Computed values

* ordered CdS$_{0.8}$Te$_{0.2}$ (R$\bar{3}$m): DFT-LDA electronic DOS in a window of about ±0.2 eV centered on the Fermi energy 0.148 states/eV per atom
* PtAg (P6$_3$/mmc): GGA-PBEsol electronic DOS in a window of about ±0.2 eV centered on the Fermi energy 0.394 states/eV per atom, Fermi-surface average of v$_F$ 8.482 10⁵ m/s, shear modulus (VRH average) 63.82 GPa, Young's modulus (Voigt–Reuss–Hill average) 172.9 GPa, single-crystal elastic constant C11 344.6 GPa, single-crystal elastic constant C12 155.0 GPa
* Hf2Te2P, sheet: r²SCAN electronic DOS in a window of about ±0.2 eV centered on the Fermi energy 0.295 states/eV per atom
* MoTe$_2$ (Pnnm): GGA-PBEsol (remark: doubtful) electronic DOS in a window of about ±0.2 eV centered on the Fermi energy 0.286 states/eV per atom